Computed values

When LuTiSn [P4/nmm, No. 129] is calculated with PBEsol (remark: without LO-TO splitting), the highest Γ-point phonon frequency is 245 cm⁻¹.
When Sc2AlN [P63/mmc, No. 194] is calculated with N12, the cell volume per atom is 15.6 Å^3/atom.
We ran mTASK on CSi4 [Imma] and found that its electronic DOS in a window of about ±0.2 eV centered on the Fermi energy is 0.087 states/eV per atom.
When Ti2Pt2GeSn [R3m, No. 160] is calculated with B3LYP, the theoretical minimum direct energy gap is 2.211 eV.
We ran LDA on CsHgInBr6 [P312, No. 149] and found that its single-crystal elastic constant C33 is 15.83 GPa, its single-crystal elastic constant C44 is 6.94 GPa, its Poisson's ratio (Voigt–Reuss–Hill average) is 0.376, its isotropic aggregate VP is 2.219 km s⁻¹, its vt (polycrystal) is 0.989 km s⁻¹ and its elastic Debye temperature θD is 99.56 K.
We ran r2SCAN on Ga4NPAs2 [P-4m2] and found that its lattice parameter a is 3.777 Å, its cell parameter along the c axis is 10.55 Å, its calculated density is 5.227 g/cm^3 and its nearest-neighbor distance averaged over all atoms is 2.268 Å.
We ran r²SCAN+D3(BJ) on P [P2/m] (+1% uniaxial strain along [010]) and found that its softest optical mode frequency at q = 0 (negative if unstable) is 158.3 cm⁻¹.
When MgS [P42/mnm] is calculated with r²SCAN+D3(BJ), the static εr is 6.0. In experiments on MgS (rock salt, Fm-3m), the static permittivity is 11.
We ran BEEF-vdW on VTe2 [P-3m1] (remark: doubtful: it relaxed to a cell whose proportions differ from the given one's by over 8%) and found that its net magnetic moment μ is 0.41 μB/atom.
When FrLuSe2 [R-3m, No. 166] is calculated with r²SCAN+D3(BJ)-ATM, the softest optical mode frequency at q = 0 (negative if unstable) is 45.17 cm⁻¹, the one-third of the trace of the high-frequency dielectric tensor is 5.345, the directionally averaged long-wavelength refractive index is 2.312 and the linear birefringence (e-ray index minus o-ray index) is -0.116.
When Mg4PdAl [I422] is calculated with SCAN, the ΔEf is -0.37 eV per atom.
We ran DD-r²SCANH+SOC on KBaBO3 [C2/m, No. 12] and found that its theoretical bandgap energy is 6.95 eV.